Computed values

GGA-PBEsol predicts that Co5Cu2Al7 (space group Cmmm) has a formation enthalpy of -0.47 eV atom⁻¹. HSE06+D3(BJ) gives TiNb3SSe7 (space group P3m1) (remark: doubtful: it includes the strain energy of another functional's geometry) a formation enthalpy of -1.02 eV atom⁻¹. MS2 gives MnNiGa2 (space group P4/mmm, #123) a formation enthalpy of -0.32 eV atom⁻¹. r²SCAN gives CuHfNS (space group R-3m, #166) a formation enthalpy of -1.33 eV atom⁻¹. rev-vdW-DF2 gives Rb2TlScCl6 (space group P4/mmm) a formation enthalpy of -1.89 eV atom⁻¹. r²SCAN predicts that Fe9Co2Pd (space group P4/mmm, #123) has a formation enthalpy of -0.09 eV atom⁻¹. WC gives Zr4TiC4 (space group I4/m, #87) (remark: doubtful: it includes the strain energy of another functional's geometry) a formation enthalpy of -0.85 eV atom⁻¹. PBEsol+D3 gives Sb2SSeTe (space group C2/m, #12) a formation enthalpy of -0.30 eV atom⁻¹. WC gives ordered RuSi0.5Ge0.5 (space group P-3m1, #164) (remark: doubtful: it includes the strain energy of another functional's geometry) a formation enthalpy of -0.44 eV atom⁻¹. r²SCAN gives KBaMo6Te6 (space group P-6, #174) a formation enthalpy of -0.67 eV atom⁻¹. HSE06 predicts that Lu3O8 (space group P-62m, #189) has a formation enthalpy of -1.35 eV atom⁻¹. GGA-PBEsol gives Au6Mn5 (space group Immm) (remark: not the ground state) a formation enthalpy of 0.11 eV atom⁻¹. r2SCAN+rVV10 predicts that PdGeS3 (space group C2/m, #12) has a formation enthalpy of -0.49 eV atom⁻¹. GGA-PBEsol predicts that CaLa2O4 (space group Fd-3m, #227) has a formation enthalpy of -3.24 eV atom⁻¹. PET-OMat-S (machine-learned potential) predicts that UAu2Si2 (space group P4/nmm, #129) (remark: not the ground state) has a formation enthalpy of -0.20 eV atom⁻¹. LDA predicts that Hf2FeN (space group R-3m) (remark: doubtful: it includes the strain energy of another functional's geometry) has a formation enthalpy of -1.09 eV atom⁻¹.